Calculated properties

Crystal  Case  Theory  Remark  Nuclear quadrupole coupling constant C_Q of ²H [MHz]  EFG tensor asymmetry
amorphous InGaZnO4 of low density (5.53 g/cm³)  H atom (of a hydroxyl; nearest O at 0.978 and 2.30 Å; its O has In at 2.13 Å (which has 4 O), In at 2.25 Å (6 O), In at 2.40 Å (6 O)) at an O vacancy holding two H (charge +2; as one H on metal and a hydroxyl; the missing O was bonded to 2 In and 2 Zn; nearest metals In at 1.9 Å, In at 2.1 Å, Zn at 2.4 Å, Zn at 3.1 Å and Ga at 3.6 Å)  LAK on r²SCAN geometries  such values missed their lab check, which had only other elements; a learned potential made the glass  0.262  0.04